At the hybrid DFT (HSE06) level, the hexagonal CaO(0001) surface in P6_3/mmc, No. 194 (9.5 Å film) shows a surface energy of 0.64 J/m2. When CaO (Fm-3m) is measured, the mean surface energy is 1.31 J/m² (296 K, total surface energy, heat of solution). According to hybrid DFT (HSE06), the tetragonal MnFe2Ni3(1 0 1) surface in P4/nmm, No. 129 (9.9 Å film) (remark: doubtful: it includes the strain energy of another functional's geometry) has a surface energy of 1.64 J/m2. According to r2SCAN+D4, the trigonal In3GaAs4(11-20) surface in P3m1, No. 156 (4.2 Å film) has a surface energy of 0.52 J/m2. According to r2SCAN+SOC, the rhombohedral BaPd2Au(10-10) surface in R-3m, No. 166 (5.3 Å film) has a surface energy of 1.02 J/m2. At the TM level, the monoclinic Al2S3(1 0 0) surface in C2/m, No. 12 (7.4 Å film) (remark: doubtful: it includes the strain energy of another functional's geometry) shows a surface energy of 0.31 J/m2. At the SevenNet-0 (machine-learned potential) level, the hexagonal SrZnOTe(11-20) surface in P6_3mc, No. 186 (4.2 Å film) shows a surface energy of 0.31 J/m2. At the DFT (r2SCAN) level, the tetragonal RhNi(1 0 0) surface in I4_1/amd, No. 141 (3.6 Å film) (remark: doubtful: it includes the strain energy of another functional's geometry) shows a surface energy of 2.34 J/m2. According to LAK, the orthorhombic Ba3MgGe2(0 1 0) surface in Ibam, No. 72 (23.0 Å film) (remark: doubtful: it includes the strain energy of another functional's geometry) has a surface energy of 0.39 J/m2. According to DFT (r2SCAN), the cubic ScCoCuIn(1 1 0) surface in F-43m, No. 216 (4.4 Å film) (remark: doubtful: it includes the strain energy of another functional's geometry) has a surface energy of 1.47 J/m2. At the WC level, the α-GaBr2(0 0 1) surface (10.0 Å film) (remark: doubtful: it includes the strain energy of another functional's geometry) shows a surface energy of 0.07 J/m2. According to optB88-vdW, the monoclinic LaHS2(1 1 0) surface in P2_1/m, No. 11 (10.1 Å film) has a surface energy of 0.92 J/m2. At the SevenNet-0 (machine-learned potential) level, the orthorhombic CaHOF(1 0 0) surface in Pmn2_1, No. 31 (10.6 Å film) shows a surface energy of 0.73 J/m2. According to HISS, the orthorhombic TiV2C2(0 1 0) surface in Immm, No. 71 (8.0 Å film) (remark: doubtful: it includes the strain energy of another functional's geometry) has a surface energy of 2.54 J/m2. According to DFT (LDA), the (100) surface of PtAl3 in Pnma (6.8 Å film) (remark: doubtful: it includes the strain energy of another functional's geometry) has a surface energy of 1.47 J/m2. At the DFT (r2SCAN) level, the tetragonal Mg2Rh2Si(1 0 0) surface in P4/mbm, No. 127 (12.1 Å film) shows a surface energy of 1.95 J/m2. At the EAM (force field) level, the (11-20) surface of PtPd2Au in R-3m (11.1 Å film) shows a surface energy of 1.77 J/m2. According to hybrid DFT (HSE06), the hexagonal LaCo2(11-20) surface in P6/mmm, No. 191 (7.8 Å film) (remark: doubtful: it includes the strain energy of another functional's geometry) has a surface energy of 0.99 J/m2. According to SOGGA, the orthorhombic LuNi(0 1 0) surface in Pnma, No. 62 (8.0 Å film) (remark: doubtful: it includes the strain energy of another functional's geometry) has a surface energy of 1.67 J/m2. According to SevenNet-0 (machine-learned potential), the (010) surface of Sr6N2OF3 in C2/m (11.1 Å film) has a surface energy of 0.65 J/m2. At the PET-OMat-S (machine-learned potential) level, the monoclinic Fe2Ir5Ni2(1 1 0) surface in C2/m, No. 12 (10.6 Å film) (remark: not the ground state) shows a surface energy of 2.68 J/m2. According to HISS, the tetragonal AgZn2GaO4(1 0 0) surface in I-42m, No. 121 (9.6 Å film) (remark: doubtful: it includes the strain energy of another functional's geometry) has a surface energy of 1.30 J/m2. At the hybrid DFT (HSE06) level, the tetragonal Pt5Pd3(1 1 0) surface in P4/mmm, No. 123 (9.8 Å film) (remark: doubtful: it includes the strain energy of another functional's geometry) shows a surface energy of 1.79 J/m2. According to hybrid DFT (HSE06), the (11-20) surface of Bi2SbTe in R-3m (13.8 Å film) (remark: doubtful: it includes the strain energy of another functional's geometry) has a surface energy of 0.16 J/m2. According to DFT (r2SCAN), the monoclinic Ca3Mg2Ga4(0 1 0) surface in C2/m, No. 12 (9.0 Å film) has a surface energy of 0.85 J/m2. According to DFT (LDA), the (101) surface of Zr2N2O in I4/mmm (3.8 Å film) (remark: doubtful: it includes the strain energy of another functional's geometry) has a surface energy of 1.10 J/m2. According to PET-OMat-S (machine-learned potential), the (001) surface of Co5Ni2 in C2/m (5.4 Å film) has a surface energy of 2.60 J/m2. At the r2SCAN+rVV10 level, the monoclinic Fr2Na3Br5(1 0 0) surface in C2/m, No. 12 (13.2 Å film) (remark: doubtful: it includes the strain energy of another functional's geometry) shows a surface energy of 0.28 J/m2. According to DFT (r2SCAN), the triclinic V2Mo13(0 0 1) surface in P-1, No. 2 (12.7 Å film) has a surface energy of 3.46 J/m2. According to DFT (r2SCAN), the tetragonal Y5PtSe4(1 0 0) surface in I4/mmm, No. 139 (6.0 Å film) has a surface energy of 1.09 J/m2. At the DFT (r2SCAN) level, the tetragonal Ti5Sb3(1 0 1) surface in I4/mcm, No. 140 (7.2 Å film) shows a surface energy of 1.05 J/m2. At the DFT (r2SCAN) level, the (100) surface of CuInGa3 in P21/m (11.9 Å film) shows a surface energy of 0.65 J/m2. According to DFT (r2SCAN), the rhombohedral Ti2Se3(11-20) surface in R-3c, No. 167 (12.5 Å film) has a surface energy of 0.72 J/m2.